Simulation summary

Q: What does vdW-DF-cx give for Ba2CdB2O6 (#166)?
A: The computed smallest direct gap is 3.151 eV.

Q: What does GGA-PBEsol give for beta-beryllium monoxide?
A: The hole mass (harmonic mean over directions) is 1.190 m_e and the median energy of the optical transitions is 13.69 eV.